First-principles data

When the neutral zinc vacancy (VZn) (site 3 of 5) in monoclinic ordered Mg0.125Cd0.25Zn0.625O (Pm, no. 6) (32-atom simulation cell, with respect to the elemental phases) is calculated with SevenNet-0+D3(BJ) (machine-learned potential), the formation energy is 5.8 eV.

When a neutral hydrogen interstitial (H(i)) in rhombohedral Cu2Cr3SbSe8 (R-3m, no. 166) (28-atom simulation cell, with respect to the elemental phases) is calculated with MACE-MPA-0 (machine-learned potential), the formation energy is 0.5 eV.

When the neutral zirconium vacancy (VZr) in orthorhombic ScAgZrSe4 (Imma, no. 74) (28-atom simulation cell, with respect to the elemental phases) is calculated with PBEsol, the formation energy is 6.6 eV.

We ran HSE06 on a neutral palladium antisite on the magnesium site (PdMg) in cubic MgPd2Ga (Fm-3m, no. 225) (32-atom simulation cell, with respect to the elemental phases) (remark: doubtful: it includes the strain energy of another functional's geometry) and found that its formation energy is 0.7 eV.

When the neutral fluorine vacancy (VF) in trigonal K2GeF6 (P-3m1, no. 164) (27-atom simulation cell, with respect to the elemental phases) is calculated with vdW-DF-cx (remark: doubtful: it includes the strain energy of another functional's geometry), the formation energy is 4.8 eV.

We ran BLYP on a neutral P vacancy (next to 1 Al and 3 In) in InAl3P3As (R3m) (32-atom cell, from the pure elements) (remark: doubtful: it includes the strain energy of another functional's geometry) and found that its formation energy is 1.8 eV.

We ran r²SCAN on a neutral aluminum antisite on the antimony site (AlSb) (site 2 of 3) in trigonal In2Al4As3Sb3 (P3m1, no. 156) (48-atom simulation cell, with respect to the elemental phases) (remark: doubtful: it includes the strain energy of another functional's geometry) and found that its formation energy is 2.4 eV.

We ran r2SCAN+D3(BJ)-ATM+SOC on a neutral Rh vacancy (site 3 of 3) in La2Rh4AlGe3 (P-4m2) (30-atom cell, from the pure elements) (remark: doubtful: it includes the strain energy of another functional's geometry) and found that its formation energy is 1.8 eV.